1. ordered Mg₀.₂₅Cd₀.₅Zn₀.₂₅Se (space group I4̄, no. 82): DFT-PBE reciprocal of the direction-averaged inverse hole effective mass 0.267 m₀, G_VRH 17.63 GPa, VRH Young's modulus 47.09 GPa, C11 61.89 GPa, C12 40.80 GPa
2. CuN₂RbTi (space group P4̄m2, no. 115): DFT-PBEsol reciprocal of the direction-averaged inverse hole effective mass 1.392 m₀
3. NaAlH4 (space group P42/nmc): mBJ (remark: doubtful) reciprocal of the direction-averaged inverse hole effective mass 1.587 m₀
4. GeSiO4 (space group C2): DFT-r2SCAN (remark: doubtful) reciprocal of the direction-averaged inverse hole effective mass 4.227 m₀
5. Ge₂HfO₈Si (space group Pmmm, no. 47), at 7.5 GPa: DFT-PBEsol reciprocal of the direction-averaged inverse hole effective mass 1.683 m₀
6. GaIn₂P₃ (space group P3m1, no. 156), +1.5% uniaxial strain along [0001], other dimensions held: DFT-PBEsol reciprocal of the direction-averaged inverse hole effective mass 0.124 m₀, strain energy 2.292 meV atom⁻¹, longitudinal stress in uniaxial tension (+) or compression (−) 2.054 GPa
7. LaLuNbO₈Ta (space group P2, no. 3): LAK reciprocal of the direction-averaged inverse hole effective mass 2.007 m₀
8. ordered Al₀.₂₅In₀.₅Ga₀.₂₅N (space group Cm, no. 8), +0.75% shear strain between [010] and [100]: DFT-PBE reciprocal of the direction-averaged inverse hole effective mass 0.274 m₀, strain energy 0.164 meV atom⁻¹, τ 0.521 GPa
9. Ba3Ti2ZrO9 (space group Cmmm): DFT-PBE (remark: doubtful) reciprocal of the direction-averaged inverse hole effective mass 1.376 m₀
10. InScO3 (space group C2/m): DFT-PBEsol reciprocal of the direction-averaged inverse hole effective mass 2.671 m₀
11. ZrSi2O6 (space group C222), +3% biaxial strain in the (001) plane: DFT-PBE (remark: doubtful) reciprocal of the direction-averaged inverse hole effective mass 2.977 m₀
12. Al₂LaO₆Sc (space group Fm3̄m, no. 225): RPBE reciprocal of the direction-averaged inverse hole effective mass 0.739 m₀
13. AlGaMgO₄ (space group Imma, no. 74), +1.5% biaxial strain in the (001) plane: AM05 reciprocal of the direction-averaged inverse hole effective mass 1.587 m₀
14. ordered InP₀.₇₅As₀.₂₅ (space group Pmm2, no. 25): vdW-DF-cx reciprocal of the direction-averaged inverse hole effective mass 0.080 m₀
15. CdInO₄Sc (space group R3m, no. 160), +1.5% uniaxial strain along [0001]: DFT-r2SCAN reciprocal of the direction-averaged inverse hole effective mass 2.247 m₀
16. β-N₄Sn₃ (space group P6₃/m, no. 176): DFT-r2SCAN (remark: doubtful) reciprocal of the direction-averaged inverse hole effective mass 2.409 m₀
17. ZrGeSi2O8 (space group Imm2): DFT-r2SCAN reciprocal of the direction-averaged inverse hole effective mass 1.610 m₀
18. ordered Ba₀.₅Sr₀.₅HfO₃ (space group Imm2, no. 44): DFT-PBE (remark: doubtful) reciprocal of the direction-averaged inverse hole effective mass 2.109 m₀
19. GeO₃Zr (space group Amm2, no. 38): DFT-PBEsol reciprocal of the direction-averaged inverse hole effective mass 0.774 m₀
20. PbAl2HfO6 (space group P4/mmm): DFT-PBEsol (remark: doubtful) reciprocal of the direction-averaged inverse hole effective mass 0.466 m₀
21. Ba₂O₉SrTi₃ (space group Cmmm, no. 65): PW91 (remark: doubtful) reciprocal of the direction-averaged inverse hole effective mass 1.154 m₀
22. wurtzite GaN, +3% biaxial strain in the (0001) plane: DFT-PBEsol reciprocal of the direction-averaged inverse hole effective mass 0.310 m₀, strain energy 25.55 meV atom⁻¹, average in-plane stress (σxx + σyy)/2 (tensile > 0) 11.37 GPa [experiment: unstrained GaN (hexagonal, P63mc): hole mass = 0.8 m_e (300 K)]
23. ordered Hf₀.₂₅Zr₀.₇₅S₂ (space group R3̄m, no. 166): DFT-r2SCAN (remark: doubtful: the gap is so narrow that the bands may be inverted) reciprocal of the direction-averaged inverse hole effective mass 0.246 m₀
24. ordered Ge₀.₂₅Si₀.₇₅O₂ (space group Cmmm, no. 65), +1.6% biaxial strain in the (001) plane, other dimensions held: TPSS reciprocal of the direction-averaged inverse hole effective mass 1.312 m₀, strain energy 6.880 meV atom⁻¹, average in-plane stress (σxx + σyy)/2 (tensile > 0) 8.280 GPa
25. Ag₅Cl₂PS₄ (space group Amm2, no. 38), +2% uniaxial strain along [001]: DFT-r2SCAN reciprocal of the direction-averaged inverse hole effective mass 1.286 m₀
26. ordered Sc₀.₄In₀.₂Al₀.₄N (space group R3̄m, no. 166): DFT-PBE reciprocal of the direction-averaged inverse hole effective mass 0.622 m₀
27. ordered CdS₀.₈₇₅Se₀.₁₂₅ (space group P3m1, no. 156): DFT (LDA) reciprocal of the direction-averaged inverse hole effective mass 0.328 m₀
28. GaLu₂O₆Sc (space group P6̄m2, no. 187), +3% uniaxial strain along [1-100]: vdW-DF2 reciprocal of the direction-averaged inverse hole effective mass 1.357 m₀
29. AsBiCa₂K₂ (space group P4mm, no. 99): LAK (remark: doubtful) reciprocal of the direction-averaged inverse hole effective mass 1.536 m₀
30. ZrI4 (space group P2/c), at 6 GPa: PBE+D3(BJ) reciprocal of the direction-averaged inverse hole effective mass 0.363 m₀
31. Tl5Cl9 (space group R-3c), at 6 GPa: DFT-PBEsol reciprocal of the direction-averaged inverse hole effective mass 1.882 m₀
32. ordered Ba₀.₅Sr₀.₅ZrO₃ (space group P4/mmm, no. 123): DFT (LDA) (remark: doubtful) reciprocal of the direction-averaged inverse hole effective mass 1.185 m₀